Simulation summary

When a complex of hydrogen with silicon-site boron close to where SiO<sub>2</sub> meets (001)-oriented Si (3.7 Å on the silicon side of interface no. 1) is calculated with HISS (remark: one site in one model; one charge is only metastable; the passivant doesn't stay bonded at the defect; its depth differs with its charge; the same calculation in HSE06 missed its lab check), the transition level above valence band of Si (0/-1) is 1.58 eV and the transition level above valence band of Si (-1/-2) is 1.82 eV.
We ran HISS on a Si dangling bond (backed by two Si and one O) with P in place of the Si near the interface of HfO2/SiO2 on Si(001) (top interface SiO<sub>2</sub>/Si(001), no. 1, 0.6 Å on the Si side) (remark: one site in one model; one charge is only metastable; the same calculation in HSE06 missed its lab check) and found that its transition level above valence band of Si (+1/0) is -0.24 eV.